With LDA, we obtain for a 4-layer stack of GaSe in AbbA CaaC AccA CbbC stacking (sites lettered from the bottom, anions in capitals) (remark: not checked against measurements) an interplanar spacing across the van der Waals gap between layers 1 and 2 from the bottom of 3.098 Å, an interplanar spacing across the van der Waals gap between layers 2 and 3 from the bottom of 3.146 Å and an interplanar spacing across the van der Waals gap between layers 3 and 4 from the bottom of 3.098 Å.